First-principles data

Calculations on the reaction H2O(g) → O(surface) + H2(g) on 4H-SiC(0001), with one H on each top Si atom, after adsorbing 24.4 O per nm² (0.98 nm² cell) with r2SCAN+rVV10 (remark: this method missed its lab check on metals; a rebuilt layer, which a real surface needn't reach; on the hexagonally stacked one of this polytype's two terraces) yield a coverage-averaged reaction energy, 0 → this coverage of -1.27 eV.
Calculations on a surface Zn atom (bonded to 4 O; 1.7 Å below the adsorbate-free surface's top heavy atom) beside intact adsorbed SiH3(NiPr2) on clean a-InGaZnO4 slab (coverage 0.86 per nm²) with HSE06 ΔSCF on r2SCAN+rVV10 geometries (remark: its lab check passed, but had no case like this; one small patch, and a learned potential made the glass; partly dissociated, with a bond stretched by over 18%; its calibration, in a metal, may not carry over; at best metastable, as a reacted form is lower; a bond of the surface opens) yield a Zn 2p3/2 binding energy (referenced to the vacuum level of the adsorbate-free surface, calibrated to one measured line) of 1027.31 eV.
With transition-state theory on ωB97M-V//r2SCAN+rVV10, we obtain for the reaction O-H* + BuCHCH2 → O-(BuCHCH2·H)* (BuCHCH2 = 1-hexene) on amorphous SiO2 with 4.1 OH per nm² (1.45 nm² cell, gas at 10 Pa) (remark: r2SCAN+rVV10 missed its lab check on sticking probabilities; a higher saddle may lie on the way; an unconfirmed saddle; an upper limit; from a constrained structure, not a true saddle; one patch of a glass that a learned potential made; the product can fall back, so it assumes a further step that takes 1 s; the slab has a lower form) a base-10 logarithm of the per-site net rate in s⁻¹ at 150 °C, assuming no competing reactions of -12.0, a base-10 logarithm of the per-site net rate in s⁻¹ at 250 °C, assuming no competing reactions of -9.9, a base-10 logarithm of the per-site net rate in s⁻¹ at 350 °C, assuming no competing reactions of -8.4 and a base-10 logarithm of the per-site net rate in s⁻¹ at 450 °C, assuming no competing reactions of -7.4.
Calculations on gaseous LaH(NHMe)2 (name: hydridobis(methylamido)lanthanum) with PBE0-D3(BJ)//ωB97X-D3(BJ) (remark: not checked against measurements) yield a vertical ionization potential of 7.60 eV, an adiabatic ionization energy (AIE) including structural rearrangement of the cation of 5.86 eV, an E(neutral) − E(anion) with both at the neutral equilibrium geometry of 0.27 eV, an electron affinity (adiabatic) of 0.40 eV and an E(neutral) − E(anion) at the anion's equilibrium geometry of 0.51 eV.
With ωB97X-D3(BJ), we obtain for gaseous GeH3(NHtBu)⁺ (doublet, cation of: (tert-butylamino)germane) a q_Hirshfeld(Ge) of 0.47 e, a Hirshfeld charge on each terminal H atom bonded to the central Ge of -0.01 e, a Hirshfeld charge on the tert-butylamido ligand of 0.56 e, a Hirshfeld Nα − Nβ for the Ge atom of 0.03, an integrated spin density per monoatomic H ligand of the central Ge (Hirshfeld partitioning) of 0 and a Hirshfeld spin population on the tert-butylamido ligand of 0.93.
Calculations on the gas-phase dissociative electron attachment e⁻ + MoF3Cl3 → MoF2Cl3 + F⁻ with ωB97M-V//ωB97X-D3(BJ) (remark: not checked against measurements) yield a 0 K thermochemical threshold energy of -0.57 eV.
Calculations on bulk GaAs (F-43m) in which 1.56% of the arsenic sites are occupied by silicon (impurity density 3.4×10²⁰ cm⁻³) (periodic array of neutral dopants, at the undoped r2SCAN lattice, no spin-orbit coupling) with LAK on r2SCAN geometries (remark: not checked against measurements) yield a calculated host bandgap before doping of 1.416 eV.
Calculations on the surface reaction CH2CH* → C2H2* + H* on the Ni-terminated δ-Ni2Si(100) surface (axes b < a < c) with rev-vdW-DF2 (remark: not checked against measurements) yield a reaction energy with each species adsorbed separately of 0.38 eV.
With dielectric-dependent range-separated hybrid r2SCAN, we obtain for Ta_Zr in free-standing monolayer 1T-ZrS2 (remark: a charge is only barely stable; such values missed their lab check) a transition level ε(−/2−) measured from the VBM of 2.80 eV, a transition level ε(−/2−) measured down from the CBM of 0.06 eV and an ε(-1/-2) vs. vacuum of -4.71 eV.
Calculations on the reaction CrCl3⁺(g) → CrCl2⁺(g) + Cl(g) with ωB97M-V//ωB97X-D3(BJ) (remark: not checked against measurements; unsure, as CCSD(T) disagrees) yield an E_diss at 0 K of 2.19 eV.
With r2SCAN, we obtain for NbN (niobium nitride) in Fm-3m (in tension along [111], other stresses relaxed) (remark: in r2SCAN the structure is unstable, or nearly so, even before it's strained) a dilatation at 45% applied strain in tension of 20.9 %, a dilatation at 47.5% applied strain in tension of 22.7 %, a dilatation at 50% applied strain in tension of 24.3 %, a dilatation at 52.5% applied strain in tension of 26.1 %, a dilatation at 55% applied strain in tension of 27.9 % and a dilatation at 57.5% applied strain in tension of 29.7 %.
Calculations on the isolated neutral Ni–In diatomic system (lowest electronic state found) with scalar-relativistic r2SCAN yield a gap from the lowest to the next electron configuration found with the atoms 1.8 Å apart of 0.65 eV, a gap from the lowest to the next electron configuration found with the atoms 2 Å apart of 0.01 eV and a gap from the lowest to the next electron configuration found with the atoms 2.2 Å apart of 0.43 eV.